Calculated properties

Task: estimate the PET-OMAD-S (machine-learned potential) result for TiMo<sub>4</sub> (#69).
Answer: V/N 15.3 A^3/atom

Task: estimate the PBE0@PBE result for the Mg3SSeTe (11-20) surface (P3m1) (8.6 Å thick).
Answer: computed band gap E<sub>g</sub> 3.77 eV

Q: What does PBE give for a (001)-oriented orthorhombic NiGe surface (8.6 Å thick) (remark: doubtful: it includes the strain energy of another functional's geometry)?
A: The surface energy is 1.37 J m⁻².

Task: estimate the PBEsol result for a film, in (110) orientation, of CuInAl (thickness t ≈ 9 Å).
Answer: work function Φ 4.49 eV

Task: estimate the PBEsol result for neutral S on the Se site (S<sub>Se</sub>) (site 2 of 2) in Cd<sub>6</sub>S<sub>3</sub>Se<sub>2</sub>Te (#8) (calculated in a cell of 36 atoms).
Answer: mean radial displacement of the defect's first coordination shell (positive outward) -0.085 Å and largest displacement of a host atom 0.099 Å

Task: estimate the PBEsol result for MnCoPtNi (Pmm2).
Answer: V/N 12.3 A^3/atom

Q: What does PBE give for the (010) surface of IrNiSi2 (Pmn21) (10.5 Å film)?
A: The average nearest-neighbour interatomic distance is 2.344 Å, the distance between the top and bottom atomic planes of the slab is 9.452 Å and the minimum interatomic distance is 2.301 Å.

Q: What does MS2 give for an atomically thin sheet of YScNb<sub>2</sub>Se<sub>12</sub> (remark: doubtful)?
A: The work function Φ is 5.62 eV.